DFT results

When the (100) surface of NiAlNO [P4/nmm] (5.3 Å film) is calculated with PBEsol, the γ_surf is 0.93 J m⁻². When the (112̄0) SrLa₂P surface [R3m, No. 160] (t_film = 6.1 Å) is calculated with HISS (remark: doubtful: it includes the strain energy of another functional's geometry), the γ_surf is 0.73 J m⁻². We ran vdW-DF-C09 on the (112̄0) LiBaAlF₆ surface [P312, No. 149] (t_film = 5.1 Å) (remark: doubtful: it includes the strain energy of another functional's geometry) and found that its γ_surf is 0.72 J m⁻². When the (010) ordered PbS₀.₂Te₀.₈ surface [C2/m, No. 12] (t_film = 6.7 Å) is calculated with PET-OMat-S (machine-learned potential), the γ_surf is 0.40 J m⁻². When the (010) Nb₂WRuO₈ surface [Cmmm, No. 65] (t_film = 3.4 Å) is calculated with vdW-DF3-opt2 (remark: doubtful: it includes the strain energy of another functional's geometry), the γ_surf is 1.26 J m⁻². We ran r2SCAN+D4 on the (101) surface of BeCu2I4 [I-42m] (5.3 Å film) and found that its γ_surf is 0.20 J m⁻². We ran HSE06 on the (100) Cs₂PbBr₄ surface [C2/m, No. 12] (t_film = 18.7 Å) and found that its γ_surf is 0.12 J m⁻². We ran PET-MAD-S 1.6 (machine-learned potential) on the (100) Y₂Sb surface [P4/nmm, No. 129] (t_film = 8.8 Å) and found that its γ_surf is 1.02 J m⁻². We ran HSE06 on the (100) Fe₂Al surface [I4/mmm, No. 139] (t_film = 7.2 Å) (remark: doubtful: it includes the strain energy of another functional's geometry) and found that its γ_surf is 1.93 J m⁻². We ran r²SCAN on the (110) tantalum dioxide surface [I4₁/a, No. 88] (t_film = 6.8 Å) and found that its γ_surf is 1.01 J m⁻². We ran PET-MAD-S 1.6+D3(BJ) (machine-learned potential) on the (100) surface of B3N2As [I-4m2] (4.2 Å film) and found that its γ_surf is 1.23 J m⁻². When the (001) LaRhGe surface [C2/m, No. 12] (t_film = 5.2 Å) is calculated with PET-OMat-S (machine-learned potential), the γ_surf is 0.59 J m⁻². When the (0001) Na₃ScBr₆ surface [P3̄1c, No. 163] (t_film = 12.9 Å) is calculated with PBEsol, the γ_surf is 0.06 J m⁻². We ran LDA on the (110) Ta₂Ru surface [P4/mmm, No. 123] (t_film = 6.7 Å) (remark: doubtful: it includes the strain energy of another functional's geometry) and found that its γ_surf is 2.82 J m⁻². When the (101̄0) TiPdSi surface [P6̄2m, No. 189] (t_film = 14.7 Å) is calculated with MS-B86bl (remark: doubtful: it includes the strain energy of another functional's geometry), the γ_surf is 2.12 J m⁻². We ran HISS+SOC on the (100) TaGeSb surface [P4/nmm, No. 129] (t_film = 5.6 Å) (remark: doubtful: it includes the strain energy of another functional's geometry) and found that its γ_surf is 1.83 J m⁻².